compound; space group; functional; remark; result
tetragonal Cd5OS4; I-4m2; DFT (PBEsol); without LO-TO splitting; highest-frequency Γ mode without LO–TO splitting 360 cm-1
hexagonal LaRhGe; P-6m2; PET-OMat-S (machine-learned potential); -; "elastic stiffness coefficient c44 10.10 GPa; Poisson's ratio from the Hill-averaged bulk and shear moduli 0.457"